First-principles data

With r²SCAN, we obtain for tetragonal CaPtP (calcium platinum phosphide) in I41md, no. 109 a unscreened plasma energy of free electrons of 3.31 eV, a least unscreened plasma energy over polarisations of 2.35 eV, a lowest plasmon of 14.57 eV, a plasmonic quality −ε1/ε2 at 633 nm of 0.46, a sunlight absorbed by an opaque piece of 47 % and a daylight through a 10 nm film of 46 %.